compound; space group; system; theory; remark; result
the aqueous oxidation of the Si-H bond of Si(SiH3)(SnH3)(OH)-H (a cluster model of SiGeSn) by peracetic acid; -; 3 further explicit waters, etchant at 1 mol/L, multistep oxidation; r2SCAN-D4/SMD//B3LYP-D4; this method missed its lab check; "ΔG for forming the first intermediate, an adduct, from the separate reactants at 25 °C 43.5 kJ mol⁻¹; TS2 free energy vs. free reactants (2 H transfers, 25 °C) 60.5 kJ mol⁻¹; Gibbs free energy change from the separated reactants to the second intermediate, an adduct, at 25 °C 32.2 kJ mol⁻¹; Gibbs energy of the third transition state relative to the separated reactants (H-O forms, Si-H breaks, O-O breaks and 3 H transfers, 25 °C) 51.9 kJ/mol"
Ga dangling bond back-bonded to three As atoms near the Al2O3/In0.5Ga0.5As(110) interface; -; 1.2 Å into the In0.5Ga0.5As from interface 1, the upper (110) face of In0.5Ga0.5As against Al2O3, total charge +1, reaction: Ga-H → bare Ga + H in a nearby bond; HSE06 + transition-state theory with a kT/h prefactor; "one path at one site in one model; the bonds that change differ from those named; not checked against measurements"; "log10 of the ZPE-corrected reverse rate constant in s⁻¹ at 125 °C 10.1; log10 of the ZPE-corrected reverse rate constant in s⁻¹ at 400 °C 11.5"
diamond(100) slab with Cl surface coverage of 19.8 atoms per square nanometre, built from the bare (2×1) surface with symmetric dimers; -; removal of one surface atom as CCl4(g), 1.01 nm² supercell; rev-vdW-DF2//r2SCAN+rVV10; "not checked against measurements; a rebuilt layer, which a real surface needn't reach; an upper bound; r2SCAN+rVV10's magnetism here may be an artefact"; energy of removal at the most favourable site found, using surface ligands where any are needed 1.83 eV
monoclinic Ga2O3; -; Se substitutional on O, charge +1, spin 1/2, on the O site with 3 Ga at a mean 1.91 Å, about C1 symmetry, nucleus: O with 3 Ga at 1.85 to 1.93 Å, 3.26 Å from the atom with the most spin; r2SCAN on HSE06 geometries; "this charge is never the stable one; in a test radical the isotropic part was over 25% off the all-electron value"; "¹⁷O isotropic hyperfine coupling constant -16.8 MHz; uniaxial hyperfine constant b of the oxygen-17 nucleus (A∥ = a + 2b) -5.90 MHz"
bixbyite Y2O3(111) after fluorination to 3.1 bridging F atoms per nm²; -; etch step *YF + HF(g) → *YF-F + H (on 1 O), where F is shared with Y and Y (HF splitting its H-F bond), at a site with one Y that starts bonded to O at 2.21, O at 2.27, O at 2.30, O at 2.32, O at 2.34 and F at 2.40 Å, 1.94 nm² cell; r2SCAN+rVV10; charges from the smooth valence density; total Bader charge Q of the gas-derived atoms in the adsorbed-product structure -0.20 e
tetragonal (P42/nmc) ZrO2 with Ge on 3.12% of the cation sites and Ce on 3.12% of the cation sites; -; stress-free, one quasi-random Zr30GeCeO64 cell; r2SCAN+rVV10; -; "average Z*_Born(Ge) 3.86 e; average Z*_Born(Zr) 5.46 e; average Z*_Born(Ce) 5.38 e; average Z*_Born(O) -2.70 e"
V-substituted 2H-WSe2 (P63/mmc, 12.5% of the W sublattice, 2.0×10²¹ dopants/cm³); -; layered bulk crystal, periodically repeated neutral dopants, lattice parameters fixed at the undoped r2SCAN+rVV10 values; r2SCAN on r2SCAN+rVV10 geometries; the same calculation in HSE06 missed its lab check; relative change in the optical effective mass due to spin-orbit coupling for the undoped host at the same hole density in the rigid-band approximation 9 %
β-Si3N4(0001) with 6.0 NH2 and 6.0 NH per nm²; -; reaction N-H* + AlHMe2 → N-AlMe2* + H2 (first ligand exchange), 1.50 nm² cell; transition-state theory on HSE06-D3(BJ)//r2SCAN+rVV10 with a ωB97M-V cluster correction; r2SCAN+rVV10 missed its lab check on barriers; "common logarithm of the reaction rate in s⁻¹ per open site under 1 Torr of reactant gas at 400 °C 1.6; log10 of the rate constant (s⁻¹) for reaction from the adsorbed state at 100 °C -4.0; log10 of the rate constant (s⁻¹) for reaction from the adsorbed state at 200 °C -0.4; log10 of the rate constant (s⁻¹) for reaction from the adsorbed state at 300 °C 1.9; log10 of the rate constant (s⁻¹) for reaction from the adsorbed state at 400 °C 3.5"
amorphous InGaZnO4 with a surface OH density of 6.9 nm⁻²; -; "O atom (in a molecule with no bond to the surface; bonded to C; one of 6 alike) of intact adsorbed Mo(CO)6, surface coverage 0.86 nm⁻²"; PBEsol ΔSCF on r2SCAN+rVV10 geometries; "its lab check passed, but had no case like this; one small patch, and a learned potential made the glass; the surface is metastable, as it has a lower form"; "O 1s core-level binding energy (CLBE, from the surface's pre-adsorption vacuum level, aligned to one measured peak) 538.64 eV; O 1s chemical shift referenced to the substrate's own O 1s line 3.99 eV"
Co impurity in a Σ3 [1-10](112) symmetric tilt boundary of FCC Cu; -; substitutional at Cu site, 3.19 solute atoms/nm²; PBEsol + Landauer transport; "the same calculation in r2SCAN missed its lab check on pure metals' clean boundaries; the solute hardly binds there; the solute's site lies off the boundary plane; the functionals differ widely on the added resistance; what a magnetic solute adds depends strongly on the functional; may not be converged"; "specific resistance for spin-up electrons 0.250 fΩ m²; AR_↓ 1.51 fΩ m²"
MoO2I(ads) on the mixed Mo–Si termination of tetragonal MoSi2(110); -; -; rev-vdW-DF2; -; "vibrational zero-point energy change accompanying adsorption 0.02 eV; net Bader charge of the adsorbate -1.18 e; ΔΦ upon adsorption (1 adsorbate per 1.25 nm²) 0.37 eV; highest harmonic vibrational frequency of the adsorbate 675 cm^-1"
cubic Pt; Fm-3m; Ar_i migration, in its equilibrium configuration Ar kicks out a host Pt atom and occupies its site; PBEsol on rescaled r2SCAN geometries; "not checked against measurements; run without spin, though r2SCAN would give the crystal moments; the small cell strains the interstitial, raising its energy; the small cell strains the saddle, raising its energy; the barrier differs much at the rougher settings that chose the path; reaching this path from the most stable site may cost more"; "3D migration energy barrier Em without zero-point correction 0.49 eV; migration energy Em for three-dimensional diffusion including r2SCAN ZPE 0.48 eV"
reaction Ru(PhEt)(chd)* → Ru(chd)* + PhEt* on Ru(0001) precovered with 3.8 NH per nm²; -; 1.59 nm² cell, PhEt: ethylbenzene, chd: 1,3-cyclohexadiene; RPBE//rev-vdW-DF2; the clean surface's value is doubtful; TS energy shift, covered minus clean surface, gas-referenced 0.31 eV
gas-phase addition Mo((CH3)3CN)2Cl2 + SiH2Cl2 → Mo(SiH2ClNC(CH3)3)((CH3)3CN)Cl3; -; -; transition-state theory with Eckart tunneling on ωB97M-V//ωB97X-D3(BJ); "not checked against measurements; part of the path wasn't followed, so the barrier may be higher; may be far slower at low pressure"; "log₁₀ of the rate coefficient in cm³ molecule⁻¹ s⁻¹ at 100 °C in the high-pressure limit -25.9; log₁₀ of the rate coefficient in cm³ molecule⁻¹ s⁻¹ at 200 °C in the high-pressure limit -23.9; log₁₀ of the rate coefficient in cm³ molecule⁻¹ s⁻¹ at 300 °C in the high-pressure limit -22.6; log₁₀ of the rate coefficient in cm³ molecule⁻¹ s⁻¹ at 400 °C in the high-pressure limit -21.6"
zincblende GaAs; F-43m; Ir substitutional on Ga, charge +1, spin 1/2, about C3v symmetry, nucleus: As with 1 Ir at 2.40 Å and 3 Ga at 2.48 Å, 2.4 Å from the atom with the most spin; PBEsol on HSE06 geometries; "sensitive to the k-mesh; rough, as it's sensitive to the k-mesh"; quadrupole coupling constant e²qQ/h of ⁷⁵As -18.5 MHz
chlorine incorporated in place of oxygen in an amorphous In-Zn-O network (In-to-Zn ratio of 1 to 2); -; where the host O had one 1.88 Å bond to Zn and two bonds to In of 2.03 and 2.05 Å; HSE; "a learned potential made the glass; not checked against measurements; one site in one model; includes a lasting rearrangement of the glass"; Fermi level, counted upwards from the conduction band minimum, at which the ion takes two electrons and parts into a neutral O vacancy and a distant ion (charge +1) 0.36 eV